Computed values

Al2Sr2SiO7 in P21, #4 / DFT (r2SCAN) / density: 3.79 g/cm³ / energy above competing phases: -22 meV/atom / cohesive energy: 6.27 eV/atom
Sc3GeN2 in C2/m, #12 / DFT (r2SCAN) / density: 4.61 g/cm³ / energy above competing phases: 106 meV/atom / cohesive energy: 5.89 eV/atom / states at Fermi level: 0.29 per eV per atom
HgMgTeSe in R3m, #160 / r²SCAN+rVV10 / density: 5.88 g/cm³ / energy above competing phases: 98 meV/atom / cohesive energy: 2.66 eV/atom
Sr2PO3N in Pnma / r²SCAN+rVV10 / density: 4.63 g/cm³ / energy above competing phases: -46 meV/atom / cohesive energy: 5.68 eV/atom
Ti4MoN4 in I4/m / DFT (r2SCAN) / density: 6.10 g/cm³ / energy above competing phases: 98 meV/atom / cohesive energy: 6.46 eV/atom / states at Fermi level: 0.29 per eV per atom
VThTlTe5 in Pmma, #51 / DFT (r2SCAN) / density: 7.00 g/cm³ / energy above competing phases: 82 meV/atom / cohesive energy: 3.79 eV/atom / states at Fermi level: 0.22 per eV per atom
YAB (YAl3(BO3)4) in R32 / DFT (r2SCAN) / density: 3.74 g/cm³ / energy above competing phases: -19 meV/atom / cohesive energy: 6.77 eV/atom; vs expt.: density = 3.72 g/cm³ (huntite type, single crystal)
SrBi2 in Cmcm / r²SCAN+rVV10 / density: 8.41 g/cm³ / energy above competing phases: -10 meV/atom / cohesive energy: 3.07 eV/atom / states at Fermi level: 0.29 per eV per atom
AgCoTb4 in F-43m, #216 / DFT (r2SCAN) / density: 9.14 g/cm³ / energy above competing phases: -15 meV/atom / states at Fermi level: 0.95 per eV per atom
LaRhCd3 in Pnma / DFT (r2SCAN) / density: 8.24 g/cm³ / energy above competing phases: 69 meV/atom / cohesive energy: 2.92 eV/atom / states at Fermi level: 0.53 per eV per atom
Hf5O2N5 in C2/m, #12 / DFT (r2SCAN) / density: 11.86 g/cm³ / energy above competing phases: 60 meV/atom / cohesive energy: 7.44 eV/atom / states at Fermi level: 0.08 per eV per atom
Ga2Si in I41/amd / DFT (r2SCAN) / density: 5.45 g/cm³ / energy above competing phases: 385 meV/atom / cohesive energy: 3.06 eV/atom / states at Fermi level: 0.37 per eV per atom
ZnNiLa2 in P21/m, #11 / DFT (r2SCAN) / density: 6.57 g/cm³ / energy above competing phases: 19 meV/atom / cohesive energy: 3.78 eV/atom / states at Fermi level: 0.69 per eV per atom
antiperovskite InHo3N / r²SCAN+rVV10 / density: 9.68 g/cm³ / states at Fermi level: 0.36 per eV per atom
GaTm3N in Pm-3m, #221 / DFT (r2SCAN) / density: 9.91 g/cm³ / energy above competing phases: -5 meV/atom / states at Fermi level: 0.34 per eV per atom
VPaO5 in C2/c, #15 / r²SCAN+U / density: 5.03 g/cm³ / energy above competing phases: -12 meV/atom
SnTiSc in P4/nmm, #129 / DFT (r2SCAN) / density: 5.41 g/cm³ / energy above competing phases: -7 meV/atom / cohesive energy: 4.58 eV/atom / states at Fermi level: 0.63 per eV per atom
columbite-type zinc metavanadate / DFT (r2SCAN) / density: 4.84 g/cm³ / energy above competing phases: 11 meV/atom / cohesive energy: 5.42 eV/atom; vs expt.: ZnV2O6 (C2): density = 4350 kg/m³, or 4.35 g/cm³
CoFe7 in R-3m, #166 / DFT (r2SCAN) / density: 8.06 g/cm³ / energy above competing phases: 7 meV/atom / cohesive energy: 4.73 eV/atom / states at Fermi level: 0.60 per eV per atom
SnTi2O6 in P42/mnm, #136, no spin / DFT (r2SCAN) / density: 5.22 g/cm³ / cohesive energy: 6.08 eV/atom
antiperovskite Li3OBr in Pm-3m / DFT (r2SCAN) / density: 3.13 g/cm³ / energy above competing phases: 39 meV/atom / cohesive energy: 3.62 eV/atom
Sc5GeSe5 in C2/m, #12 / r²SCAN+rVV10 / density: 4.78 g/cm³ / energy above competing phases: -17 meV/atom / cohesive energy: 5.31 eV/atom / states at Fermi level: 0.22 per eV per atom
AgZnGaTe3 in P-4 / r²SCAN+rVV10 / density: 5.88 g/cm³ / energy above competing phases: 16 meV/atom / cohesive energy: 2.93 eV/atom
Hf6CoN4 in Cmcm, #63 / r²SCAN+rVV10 / density: 13.53 g/cm³ / energy above competing phases: 0 meV/atom / cohesive energy: 7.42 eV/atom / states at Fermi level: 0.32 per eV per atom
Dy in P63/mmc / optB86b-vdW / density: 8.98 g/cm³ / energy above competing phases: 6 meV/atom / states at Fermi level: 1.30 per eV per atom; vs expt.: Dy (hexagonal, P63/mmc): density = 8.559 g/cm³
MgRhSn2 in Cmcm / DFT (r2SCAN) / density: 7.44 g/cm³ / cohesive energy: 3.82 eV/atom / states at Fermi level: 0.316 per eV per atom
Pd3Cd2O8 in C2/m, #12 / r²SCAN+U / density: 6.92 g/cm³ / energy above competing phases: 14 meV/atom
InCd2CuS4 in I-42m, #121 / DFT (r2SCAN) / density: 4.75 g/cm³ / energy above competing phases: 11 meV/atom / cohesive energy: 3.25 eV/atom
ZnBa6Li2 in Fmmm, #69 / DFT (LDA) / density: 4.13 g/cm³ / energy above competing phases: 34 meV/atom / states at Fermi level: 1.18 per eV per atom
A15 V3As / DFT (r2SCAN) / density: 7.22 g/cm³ / states at Fermi level: 0.41 per eV per atom
Ca3Mg4Sn4 in Immm / r²SCAN+rVV10 / density: 3.99 g/cm³ / energy above competing phases: 11 meV/atom / cohesive energy: 3.10 eV/atom / states at Fermi level: 0.14 per eV per atom
Zn4CdSe4S in I-4, #82 / DFT (r2SCAN) / density: 5.19 g/cm³ / cohesive energy: 2.85 eV/atom